{"formula": "KP", "sg": "P212121", "xc": "HSE06", "ΔHf [eV per atom]": -0.47}
{"formula": "corundum-type Mg4Ta2O9", "xc": "HSE06, of the electrons alone, at long wavelengths", "n_max − n_min": 0.020, "refractive index (RI)": 1.862}
{"formula": "Sm4RhIn", "sg": "F-43m", "xc": "r2SCAN", "average volume per atom [A^3/atom]": 27.9}
{"formula": "Na5Ca3Sb2O10", "sg": "P1", "xc": "r2SCAN+U", "rigidity modulus [GPa]": 50, "Young's modulus (Y) [GPa]": 124}
{"formula": "ScGaO3", "sg": "P63cm", "xc": "r2SCAN", "BTE-calculated LTC along the a axis at 300 K using r2SCAN [W m⁻¹ K⁻¹]": 12.78, "κL along b at 300 K (r2SCAN, phonon BTE) [W m⁻¹ K⁻¹]": 12.78, "r2SCAN BTE lattice thermal conductivity along c at 300 K [W m⁻¹ K⁻¹]": 13.27, "phonon mean free path at 50% cumulative lattice thermal conductivity at 300 K (BTE, r2SCAN) [nm]": 58.1, "isotope-pure κph at T = 300 K, averaged over directions (BTE, r2SCAN) [W m⁻¹ K⁻¹]": 13.21, "r2SCAN BTE 4ph share of heat-carrying phonon scattering at T = 300 K [%]": 3.6}
{"formula": "Zr5NbC6", "sg": "C2/m", "xc": "r2SCAN", "resistivity ρ at 300 K [micro-ohm cm]": 20.2}
{"formula": "dhcp praseodymium(10-12) surface", "sg": "P63/mmc", "xc": "r2SCAN", "surface energy γ [J/m2]": 0.84}
{"formula": "NiAs-type BeTe", "sg": "P63/mmc", "xc": "r2SCAN+rVV10, from the optical spectrum", "plasma frequency of the Drude term [eV]": 2.51}
{"formula": "Ca6OS5", "sg": "C2/m", "xc": "HSE06", "computed direct gap Eg^dir [eV]": 4.08, "density [g/cm3]": 2.68, "decomposition energy ΔEd (compound minus competing phases) [meV/atom]": 86}
{"formula": "Ti3C2P", "sg": "P63/mmc", "xc": "r2SCAN with the coupling to phonons", "electronic heat capacity coefficient calculated with r2SCAN, after any correction for spin-orbit interaction [mJ/(mol K²)]": 7.39}
{"formula": "HgZrS2", "sg": "R-3m", "xc": "rev-vdW-DF2", "density [g/cm3]": 5.94}
{"formula": "Ba3Al2Ge3", "sg": "Cmcm", "xc": "r2SCAN+rVV10", "net spin moment [μB per atom]": 0.00}
{"formula": "rhombohedral Y2Fe17", "sg": "R-3m", "xc": "r2SCAN", "average volume per atom [A^3/atom]": 13.8}
{"formula": "MgCd2ZnSe4", "sg": "I-4", "xc": "r2SCAN", "clamped-ion permittivity ε∞ computed with the r2SCAN functional": 5.77}
{"formula": "NaCaP(331) surface", "sg": "F-43m", "xc": "r2SCAN", "remark": "may be polar", "surface energy γ [J/m2]": 0.64}
{"formula": "TiW3(221) surface", "sg": "Fm-3m", "xc": "r2SCAN", "surface energy γ [J/m2]": 3.29}
{"formula": "Au4In3Sn", "sg": "Pmm2", "xc": "r2SCAN+rVV10", "net spin moment [μB per atom]": 0.00}
{"formula": "Y2Pd2Al", "sg": "Immm", "xc": "r2SCAN", "ΔHf [eV per atom]": -0.89}
{"formula": "CaPbTi2O6", "sg": "Pmc21", "xc": "r2SCAN", "ΔHf [eV per atom]": -2.97}
{"formula": "Zn2VO4", "sg": "Imma", "xc": "r2SCAN+U", "remark": "without scattering by spins", "lattice thermal conductivity along the a axis at 300 K from the Boltzmann transport equation with r2SCAN+U [W m⁻¹ K⁻¹]": 8.65, "lattice thermal conductivity along the b axis at 300 K (BTE, r2SCAN+U) [W m⁻¹ K⁻¹]": 6.08, "c-axis lattice thermal conductivity at 300 K from the Boltzmann transport equation with r2SCAN+U [W m⁻¹ K⁻¹]": 5.75, "lattice thermal conductivity along the most conductive direction at 300 K (BTE, r2SCAN+U) [W m⁻¹ K⁻¹]": 8.65, "r2SCAN+U BTE mean phonon thermal conductivity at 300 K neglecting phonon-isotope scattering [W m⁻¹ K⁻¹]": 6.89}
{"formula": "Ba6PtAg", "sg": "P-31c", "xc": "r2SCAN", "density [g/cm3]": 4.40, "decomposition energy ΔEd (compound minus competing phases) [meV/atom]": 14, "cohesive energy [eV per atom]": 2.94, "DOS(EF) [per eV per atom]": 0.68}
{"formula": "SrBiO3", "sg": "P21/c", "xc": "r2SCAN", "density [g/cm3]": 7.39, "decomposition energy ΔEd (compound minus competing phases) [meV/atom]": -3, "cohesive energy [eV per atom]": 4.52}
{"formula": "8H-SiC", "sg": "P63mc", "case": "(0001) surface", "experiment": "SiC (phase not stated): mean surface energy 2.8 J/m² (ceramic)", "xc": "r2SCAN", "remark": "may be polar", "surface energy γ [J/m2]": 4.27}
{"formula": "TiNbB4", "sg": "P6/mmm", "xc": "r2SCAN", "density [g/cm3]": 5.75, "decomposition energy ΔEd (compound minus competing phases) [meV/atom]": -4, "cohesive energy [eV per atom]": 6.91, "DOS(EF) [per eV per atom]": 0.23}